Formula & Space group & System & Functional & Remark & Result \\
\hline
TlPaNpO6 & Imma & - & r²SCAN & - & per-atom electron population of the occupied Tl(6s) states 1.9; occupied Tl 6s band centre relative to the VBM -3.90 eV; per-atom electron population of the occupied Tl(6p) states 0.3; occupied Tl 6p band centre relative to the VBM -2.73 eV; per-atom electron population of the occupied Pa(6d) states 1.5; occupied Pa 6d band centre relative to the VBM -3.44 eV \\
Na3SF & #62 & - & r²SCAN & - & energy separation between the two highest valence bands 0.00 eV \\
potassium iron iridium oxide (KFeIrO6) & #5 & - & r2SCAN+U & - & electron band mass 5.50 m0 \\
barium palladium copper germanide (Ba2Pd3CuGe4) & #115 & - & r²SCAN & - & barium electric field gradient (Vzz) 1.38 ×10²¹ V/m²; η of the EFG at Ba 0.50; magnitude of the Ba quadrupole coupling constant 7.90 MHz; highest Ba NQR frequency 4.11 MHz; copper electric field gradient (Vzz) 1.33 ×10²¹ V/m²; η of the EFG at Cu 0.00 \\
cerium palladium antimonide (CePdSb) & #194 & - & r²SCAN & - & slope of Eg versus pressure -19.2 meV/GPa; theoretical band gap volume deformation potential 1.49 eV; theoretical dE_g^dir/d ln V 1.52 eV; logarithmic volume derivative of the magnetic moment 0.17; B 77.6 GPa \\
Fe-Pt compound Fe3Pt2 & #123 & - & r²SCAN & - & logarithmic volume derivative of the magnetic moment 0.39; B 208 GPa \\
rubidium scandium uranium selenide (Rb2Sc2USe6) & #12 & - & HSE & - & theoretical minimum direct band gap 2.42 eV \\
Hf3Cu4Si2 & P-62m & - & r²SCAN & - & Bader partial charge averaged over Hf sites 1.55 e; Bader partial charge averaged over Cu sites -0.53 e; Bader partial charge averaged over Si sites -1.26 e \\
Sb2OS2 & #36 & - & r2SCAN+rVV10 & - & effective mass of holes in the b direction 0.28 m0; effective mass of holes in the a direction 0.49 m0; mh* along c 0.86 m0 \\
Hf-Zr-Rh compound HfZr2Rh & #123 & - & r²SCAN & - & CIELAB lightness 82; CIELAB a* -3; yellowness (b*) 9; CIE 1976 a,b chroma 10 \\
titanium tantalum selenide (Ti2TaSe6) & #12 & - & r2SCAN+rVV10 & - & C11 44.4 GPa; C12 18.3 GPa; C13 40.2 GPa; C22 127 GPa; C23 20.2 GPa; C33 64.6 GPa \\
potassium copper bromide (K2CuBr4) & #123 & - & r2SCAN+rVV10 shifted to the HSE06 gap & - & refractive index n (λ → ∞) 1.84; electronic dielectric constant 3.38; index of refraction n for 589 nm light 2.29; double refraction at long wavelengths 0.325; double refraction for 589 nm light 0.903; direct absorption onset at α = 1 μm⁻¹ 2.24 eV \\
V-W-Sn compound V3W3Sn2 & #155 & - & r²SCAN & - & Bader partial charge averaged over V sites 0.78 e; Bader partial charge averaged over W sites -0.41 e; Bader partial charge averaged over Sn sites -0.55 e \\
MgSb3 & Pmm2 & - & r2SCAN+rVV10 & - & ratio of absorption cross-section to particle volume for a small sphere suspended in water at wavelengths of 400 to 700 nm 15 μm²/μm³; ratio of absorption cross-section to particle volume for a small sphere suspended in water at wavelengths of 700 to 1350 nm 3.8 μm²/μm³ \\
NiSnSbO6 & C2/c & - & r2SCAN+U & - & average volume per atom 11.5 Å3/atom \\
Fr2KAm2Si4O14 & #65 & - & r²SCAN & - & francium electric field gradient (Vzz) -11.7 ×10²¹ V/m²; η of the EFG at Fr 0.05; potassium electric field gradient (Vzz) 1.20 ×10²¹ V/m²; η of the EFG at K 0.74; magnitude of the K quadrupole coupling constant 1.75 MHz; highest K NQR frequency 0.951 MHz \\
KCeSiS4 & P21 & - & r2SCAN+rVV10 & - & b-axis electron effective mass 19 m0 \\
NiPt & I41/amd & - & r²SCAN & - & average volume per atom 13.1 Å3/atom \\
Hf-Rh-In compound Hf2Rh3In & #123 & - & r²SCAN & - & distance between the nearest hafnium and rhodium atoms 2.75 angstrom; distance between the nearest rhodium and indium atoms 2.85 angstrom \\
PbCrO3 & Pm-3m & - & r2SCAN+U & - & ΔHf -1.70 eV per atom \\
actinium zinc germanide (Ac3ZnGe) & #12 & - & r²SCAN & - & logarithmic volume derivative of the magnetic moment 1.72; B 37.5 GPa \\
GaPO3S & #1 & - & r²SCAN & - & distance between the nearest phosphorus and oxygen atoms 1.53 angstrom; distance between the nearest gallium and oxygen atoms 1.84 angstrom; distance between the nearest phosphorus and sulfur atoms 2.05 angstrom \\
C9H10AgNO2 & #4 & - & r2SCAN+rVV10 & - & silver electric field gradient (Vzz) -22.4 ×10²¹ V/m²; η of the EFG at Ag 0.20; nitrogen electric field gradient (Vzz) -5.31 ×10²¹ V/m²; η of the EFG at N 0.55; magnitude of the N quadrupole coupling constant 2.62 MHz; highest N NQR frequency 2.33 MHz \\
Pt-Cu-In compound PtCuIn4 & #123 & - & r²SCAN & - & distance between the nearest copper and indium atoms 2.74 angstrom; distance between the nearest platinum and indium atoms 2.77 angstrom \\
Sr-Ag-In-Sn compound SrAgInSn2 & #119 & - & r²SCAN & - & DOS(EF) 0.27 per eV per atom \\
potassium copper tantalum selenide (KCu2TaSe4) & #40 & - & HSE & - & theoretical minimum direct band gap 2.51 eV; theoretical band gap in the presence of spin-orbit coupling 2.48 eV; theoretical lowest direct bandgap including spin-orbit interaction 2.48 eV \\
Sr-Au-In compound SrAu2In2 & #62 & - & r²SCAN & metallic, and in good metals electrons carry most of the heat & Pugh ratio (K/G) 3.14; longitudinal speed of sound 3.10 km s⁻¹; vt 1.47 km s⁻¹; average sound velocity 1.65 km s⁻¹; θ_Debye 169 K; minimum lattice thermal conductivity κ_min 0.40 W/(m·K) \\
tin vanadium oxide (SnV2O7) & #205 & - & r²SCAN & - & average Bader volume per Sn atom 9.6 Å^3; average Bader volume per V atom 7.8 Å^3; average Bader volume per O atom 18.5 Å^3 \\
actinium tungsten oxide (Ac6WO12) & #148 & - & r²SCAN & - & per-atom electron population of the occupied O(2p) states 4.8; occupied O 2p band centre relative to the VBM -1.48 eV \\
CdAlSbS & #160 & - & r2SCAN+rVV10 & - & me* (DOS) 0.17 m0; Nc at room temperature 1.8e+18 cm^-3; energy difference between the first and second conduction bands 1.94 eV; mh 0.44 m0; valence-band density-of-states effective mass 1.0 m0; valence-band effective DOS at room temperature 2.7e+19 cm^-3 \\
palladium gold germanide (Pd4Au3Ge) & #139 & - & r²SCAN & - & absorptive part ε2 of the interband dielectric function averaged from 800 to 2500 nm 39 \\
Cr-Ru-Ir compound CrRu5Ir6 & #65 & ruthenium-99 Mössbauer spectra & r²SCAN & - & ⟨δ⟩ relative to Ru metal -0.11 mm/s \\